When the reaction O-H* + Ru(cymene)(chd) → O-Ru(cymene)(chd·H)* (Ru(cymene)(chd) = (1,3-cyclohexadiene)(p-cymene)ruthenium) at a full inhibitor layer of acetic acid (bound by AcOH + OH* → C2H3O2* + H2O; 3.4 per nm²) on a-SiO2 with a surface OH coverage of 4.1 per nm² (simulation cell cross-section 1.45 nm²) is calculated with HSE06-D3(BJ)//r2SCAN+rVV10 (remark: not checked against measurements; a spectator ligand has slipped on or left its metal; one patch of a glass that a learned potential made; the slab has a lower form), the final-state energy with products adsorbed, relative to reactants at infinite separation is 1.28 eV. We ran r²SCAN on an In atom (bonded to 6 O; to 5 O without the defect; 2.60 Å from the defect) at interstitial H (charge +1; as a hydroxyl; nearest metals In at 2.6 Å, In at 2.6 Å, In at 2.8 Å, Ga at 3.3 Å and In at 3.3 Å) in InGaZnO4 with an amorphous structure (remark: not checked against measurements; a learned potential made the glass; without the cell's charged background, about 0.2 eV higher per unit of positive charge; with the core hole its sign may differ) and found that its initial-state In 1s core-level binding energy shift relative to the In average in the defect-free film is 0.67 eV and its initial-state In 1s core-level binding energy shift relative to the same atom in the defect-free structure is 0.41 eV. We ran GGA-PBEsol on substitutional silicon on the nitrogen site (SiN) in rock-salt TiN (Fm-3m) (remark: not checked against measurements) and found that its relaxation volume ΔV_rel is 11.9 Å3, its dE_f/dε for biaxial strain in the (001) plane, tension positive is -358 meV/% and its formation energy change per unit tensile strain under [100] uniaxial stress is -149 meV/%. When a V_O filled by one H in amorphous In-Zn-O, In:Zn = 1:2 (sample of 21 electron-trapping sites, Fermi energy at the conduction band edge) is calculated with HSE (remark: a learned potential made the glass; not checked against measurements), the percentage of sites whose stable charge state is +1 is 100 %. We ran HSE06+D3(BJ)//r2SCAN+rVV10 on a Pt monomer on bare AlN(10-10) (remark: the same calculation in r2SCAN+rVV10 missed its lab check on metal adatoms) and found that its atomic adsorption energy with respect to the isolated atom (negative means binding) is -4.058 eV. When the reaction SnCl2(OH)2(g) → SnCl(OH)2(g) + Cl(g) is calculated with B2GP-PLYP-D3(BJ)//ωB97X-D3(BJ) (remark: not checked against measurements), the energy required to break the bond at T = 0 K is 3.60 eV. When a Ga atom (bonded to 4 O; 3.95 Å from the defect) at an O vacancy holding two H (charge 0; as two H on metals; the missing O was bonded to 1 In and 2 Ga; nearest metals Ga at 1.9 Å, Ga at 2.0 Å, In at 2.2 Å, In at 3.5 Å and Ga at 3.7 Å) in amorphous In-Ga-O with In:Ga = 1:1 is calculated with r²SCAN (remark: such values missed their lab check; a learned potential made the glass), the ⁷¹Ga quadrupolar coupling constant C_Q is 8.4 MHz and the quadrupolar asymmetry parameter ηQ is 0.39. We ran PBEsol + a Boltzmann size-effect model on C49 HfSi2 (single-crystalline, specularity parameter p = 0, average over crystal orientations) (remark: not checked against measurements; its bulk resistivity comes from a calculation that missed its lab check) and found that its film resistivity ρ at t = 5 nm, T = 295 K is 45.0 uOhm cm, its film resistivity ρ at t = 10 nm, T = 295 K is 32.8 uOhm cm, its film resistivity ρ at t = 20 nm, T = 295 K is 26.1 uOhm cm and its film resistivity ρ at t = 50 nm, T = 295 K is 21.9 uOhm cm. When an O DB with two Hf back bonds near the amorphous HfO2/monolayer WS2 interface (d_int = 1.2 Å (in a-HfO2, from interface #1)) is calculated with HSE06+D3(BJ) (remark: one site in one model), the total spin magnetic moment (q = 0) is 1 μB, the closest-neighbor bond length of the O atom, to Hf, charge state 0 is 2.076 Å, the IAO partial charge on O (charge state 0) is -0.52 e and the Hirshfeld spin moment of the O atom carrying the most spin, charge state 0 is 0.71 μB. We ran LDA on r2SCAN+rVV10 geometries on a free-standing (001) film of 6 cation layers cut from tetragonal (P42/nmc) Hf0.5Zr0.5O2 (indexed on a 3.6 × 3.6 × 5.2 Å cell, Hf and Zr in alternate planes, with 3 H2O taken up on each face per 26 Å² cell) (remark: not checked against measurements) and found that its total energy of the corresponding bulk phase relative to the bulk m-phase (P21/c) is 84.5 meV per cation. We ran r2SCAN+rVV10 on P42/nmc-phase Hf0.75Zr0.25O2 with 3.12% O-site vacancies left uncompensated (zero stress, one Hf24Zr8O62 special quasirandom structure (SQS)) (remark: not checked against measurements) and found that its average high-frequency dielectric constant ε∞ is 5.24. We ran LAK on r2SCAN geometries on a Zn atom (bonded to 4 O; 2.93 Å from the defect) at interstitial H (charge +1; as a hydroxyl; nearest metals Zn at 2.3 Å, Zn at 2.3 Å, Zn at 2.7 Å, Zn at 2.7 Å and Ga at 2.8 Å) in amorphous In-Ga-Zn-O (In:Ga:Zn = 2:1:3) (remark: such values missed their lab check; a learned potential made the glass) and found that its ⁶⁷Zn quadrupole coupling constant (C_Q) is -23.3 MHz.